compound & space group & case & functional & remark & result \\
\hline
F2 Hf2 Nb1 O8 V1 & Cm, #8 & under an applied pressure of 2 GPa & r2SCAN & doubtful & electron effective mass m* 2.10 m₀ \\
CsPbSiO3F & P-6m2 & - & PBEsol & doubtful & electron effective mass m* 0.85 m₀ \\
Ag1 Al4 Co2 Ru1 & I4/mmm, #139 & - & HSE06 & - & lowest optical-branch frequency at the BZ center (negative for an imaginary mode) 118.8 cm⁻¹ \\
Hf1 Na1 Nb1 O6 Sr1 & F-43m, #216 & - & B1WC & - & computed electronic band gap 3.89 eV \\
iodotrifluoromethane & Cmc21, #36 & - & HSE06+D3 & - & cell length a 8.097 Å; length of lattice vector b 10.81 Å; cell parameter along the c axis 4.910 Å; calculated density 3.027 g/cm3; mean nearest-neighbor separation 1.495 Å; smallest first-neighbour distance of carbon 1.334 Å \\
Cd1 Mg4 O6 Zn1 & C2, #5 & -1% uniaxial strain parallel to [010] & PET-MAD-S 1.6 (machine-learned potential) & - & mean atomic volume 10.0 A^3/atom \\
Y2CoWO6 & R-3 & spins alternating (0001) planes & r2SCAN & - & highest spin magnetic moment among all atomic sites 2.092 Bohr magnetons; energy relative to the ferromagnetically initialized state 1.53 meV per Co atom \\
Ga1 Mg4 Zn1 & P4/mmm, #123 & -1.5% uniaxial strain parallel to [100] & r2SCAN & - & calculated density 3.315 g/cm3; mean nearest-neighbor separation 2.842 Å; smallest first-neighbour distance of zinc 2.818 Å; maximum first-shell bond length around zinc 2.818 Å; mean transverse strain ε_trans 0.596 % \\
Ag2 Cu2 Ni3 & C2/m, #12 & - & MACE-MPA-0 (machine-learned potential) & - & ΔEf 0.12 eV/atom \\
Ag4Pt4Bi & I4/mmm & - & PBEsol & - & computed electronic band gap 0.00 eV \\
C3 Mo1 Si1 V1 & P3m1, #156 & - & r2SCAN & - & ΔEf 0.10 eV/atom \\
N3 Sc2 Ti1 & Cmmm, #65 & - & HSE06 & - & density of states within about 0.4 eV of the Fermi energy 0.174 states/eV per atom \\
Mg2ScZn & I4/mmm & - & PBEsol & - & density of states within about 0.2 eV of the Fermi energy 0.449 states/eV per atom \\
Li2 Pt3 Ti1 & Cmmm, #65 & - & PET-OMAD-S (machine-learned potential) & - & mean atomic volume 13.6 A^3/atom \\
MgCoZn4O6 & P3 & - & SevenNet-l3i5 (machine-learned potential) & - & modulus of rigidity (Hill average) 34.58 GPa; VRH Young's modulus 94.53 GPa; elastic constant C11 168.9 GPa; elastic constant C12 101.2 GPa; elastic constant C13 89.02 GPa; elastic constant C33 168.3 GPa \\
Cd1 Ni1 Pt1 Ti1 & I-4m2, #119 & - & r2SCAN & - & mean atomic volume 15.0 A^3/atom \\
ordered In2.5Ga0.5Se4 & I-4, #82 & - & MACE-MPA-0 (machine-learned potential) & - & modulus of rigidity (Hill average) 10.11 GPa; VRH Young's modulus 27.57 GPa; elastic constant C11 49.61 GPa; elastic constant C12 29.99 GPa; elastic constant C13 28.87 GPa; elastic constant C33 35.39 GPa \\
Bi2 Co1 O6 & P-31m, #162 & - & optPBE-vdW & - & mean atomic volume 13.0 A^3/atom \\
Tl2ZnF4 & I4/mmm & +1% biaxial strain in the (001) plane & PBEsol & - & strong-absorption edge at α = 10 × 10⁴ cm⁻¹ 3.804 eV; reflectivity at 589 nm 12.09 %; index of refraction at 589 nm 2.066; absorption index k at 589 nm 0.000; index of refraction at 193 nm 1.927; absorption index k at 193 nm 1.121 \\
Na2 P1 S2 Sc1 Se2 & P2/m, #10 & - & PET-MAD-S 1.6 (machine-learned potential) & without LO-TO splitting & highest Γ-point phonon frequency 340 cm⁻¹ \\
Ti1 U2 & P6/mmm, #191 & - & HSE06 & - & ΔEf -0.12 eV/atom \\
B7As3Sb4 & R3 & -3.6% biaxial strain in the (0001) plane & vdW-DF-cx & - & computed Eg^dir 1.764 eV \\
NaK5P2 & P3m1 & - & r2SCAN & doubtful & harmonic mean of the directional hole effective masses 1.831 m₀ \\
Al1 Ga3 N3 P1 & R3m, #160 & ordering with Cm symmetry, 50% of pairs unlike & HSE12 & - & computed electronic band gap 1.21 eV \\